First-principles data

1. a Si vacancy near the interface of pseudomorphic Si0.5Ge0.5 on Si(001), 7.5 Å into the Si from interface 1, at a site bonded to 4 Si: HISS (remark: one site in one model; one charge is only metastable; the same calculation in HSE06 missed its lab check) E_t − E_v (+2/+1), Si0.5Ge0.5 -0.34 eV, E_t − E_v (+1/0), Si0.5Ge0.5 -0.07 eV